[DFT (r2SCAN)] Fe7Rh4Ga (space group P-3m1): total magnetic moment per atom = 2.0 Bohr magnetons per atom